DFT results

## κ-carbide Fe3AlC
r²SCAN results
remark: doubtful
volume per atom: 10.9 A^3/atom

## trigonal HgZnSeTe (space group P3m1)
Stillinger-Weber (force field) results
volume per atom: 27.7 A^3/atom

## tetragonal Cs2PdF4 (space group I4/mmm)
MACE-MPA-0 (machine-learned potential) results
volume per atom: 21.2 A^3/atom

## orthorhombic Fe2CoNi5 (space group Pmmm), biaxial ε_∥ = -1.6%, (100) plane
SevenNet-0 (machine-learned potential) results
volume per atom: 10.9 A^3/atom